Calculated properties

Formula & Symmetry & Case & Theory & Isotropic ¹³C hyperfine coupling constant [MHz] & ¹³C anisotropic hyperfine parameter b (A∥ = a + 2b) [MHz] & net unpaired spin inside the atomic Voronoi polyhedron [electrons] \\
\hline
4H-silicon carbide & P6$_3$mc, hexagonal & F$_{\mathrm{i}}$-Mg$_{\mathrm{Si}}$ pair, 4H polytype, charge 0, spin 1/2, on the quasi-cubic site of Si, about Cs symmetry, nucleus: C with 3 Si at 1.81 to 1.83 Å and 1 Mg at 2.02 Å, 3.61 Å from the atom with the most spin, mean of 2 alike & DD-PBE0 on HSE06 geometries & 3.08 & 4.60 & 0.042 \\
cubic C (carbon) & Fd-3m, cubic & Nb$_{\mathrm{C}}$, charge -1, spin 1, about Td symmetry, nucleus: C with 3 C at 1.49 Å and 1 Nb at 1.90 Å, 1.9 Å from the atom with the most spin, mean of 4 alike & DD-PBE0 on HSE06 geometries & -11.1 & 0.31 & 0.050 \\